Co2 Cu1 Pd1 (space group No. 99) by r2SCAN meta-GGA -> electronic density of states near the Fermi level (within about 0.2 eV) 0.635 states/eV per atom, mean magnitude of the group velocity on the Fermi surface 4.291 10⁵ m/s, spin polarization near the Fermi level -53.06 %, largest atomic spin magnetic moment 2.058 μB
In1 Mg2 Tl1 (space group No. 216) by rSCAN -> formation energy from the elements 0.1 eV atom⁻¹
ordered Zr0.75Ti0.25O2 (space group No. 38), -1.5% strain applied along the [100] axis by DFT (PBE) -> lattice parameter along the a axis 3.528 angstrom, cell parameter along the b axis 7.198 angstrom, lattice constant c 10.61 angstrom, theoretical density 5.543 g cm⁻³, average distance from each atom to its closest neighbor 2.011 angstrom, shortest O–X distance (X in the first shell) 1.949 angstrom
Ag1 B1 Pt3 (space group No. 191) by PET-OMat-S (machine-learned potential) -> c11 266.0 GPa, c12 152.2 GPa, c13 99.33 GPa, c33 400.4 GPa, c44 -6.00 GPa
ordered AlP0.5As0.5 (space group No. 156), sheared by +2.4% between the [1-100] and [0001] axes by DFT (PBEsol) (remark: without LO-TO splitting) -> highest phonon wavenumber at q = 0 (without LO–TO splitting) 412 cm-1
Cs4 Ni1 Pd1 Sb4 (space group No. 12) by PET-OMat-S (machine-learned potential) -> formation energy from the elements -0.4 eV atom⁻¹
Al1 Ga1 O6 Sc2 (space group No. 8) by DFT-LDA -> theoretical energy band gap 3.9 eV
B20 NiSi (space group P213) by r2SCAN meta-GGA -> electronic density of states near the Fermi level (within about 0.2 eV) 0.308 states/eV per atom, shear modulus (VRH average) 45.75 GPa, Young's modulus (Voigt–Reuss–Hill average) 127.6 GPa, c11 233.3 GPa, c12 186.9 GPa, c44 71.86 GPa [experiment: NiSi (Pnma): Young's modulus 132 GPa (average for polycrystalline thin film)]